Computed values

At the PBEsol0 level, C4S6 [P21/c] shows a calculated lowest direct bandgap of 3.017 eV.

At the r²SCAN level, CsAgS3 [C2/c, monoclinic] (-1% biaxial strain in the (001) plane) shows a calculated lowest direct bandgap of 1.880 eV.